First-principles data

Formula  Case  Theory  Remark  Strongest-binding-site segregation energy, relative to the most stable site in bulk Mo (negative if bound) [eV]
O at the Σ11(113)[11̄0] STGB in bcc Mo  1.01 solute atoms per nm²  DFT-r2SCAN  this method missed its lab check  -2.50